DFT results

Compound, Symmetry, System, Method, Result
barium orthostannate, "I4/mmm, No. 139", -, GGA-PBE, bulk elastic modulus 95 GPa
NbMoN2, P-6m2, -, MACE-MPA-0 (machine-learned potential), elastic modulus C44 141.6 GPa; ν_H 0.316; longitudinal sound speed in the polycrystalline material 8.757 km s⁻¹; shear sound speed (polycrystalline) 4.542 km s⁻¹; elastic Debye temperature θ_D 692.3 K
GeSnO4, Cmmm, on the lattice of GeTiO4, PBE0, "calculated direct gap E_g,dir 3.932 eV"
tetragonal BaFe2As2, I4/mmm, "-1.5% biaxial strain in the (001) plane, other dimensions held", PET-MAD-S 1.6 (machine-learned potential), ΔE vs. the undeformed cell 5.940 meV per atom; mean biaxial stress (tension positive) -3.314 GPa